Calculations on LiNCO (space group R-3) with HSE06 yield a computed band gap of 6.57 eV.
Calculations on AlF5Na2 (space group Immm) (constrained to the Ag2AlF5 lattice) with PBEsol yield a computed band gap of 6.27 eV.
With PBEsol, we obtain for CdS4SiTl2 (space group I-42m) (constrained to the Tl2CdGeS4 lattice) a computed band gap of 0.94 eV.
Calculations on Ba2Pd2TeSeO12 (space group C2) with HSE03 yield a computed band gap of 3.09 eV.